DFT results

r2SCAN+U gives Bi2Mg7O10 in P2_1, No. 4 a total magnetic moment per atom of 0.00 μ_B/atom.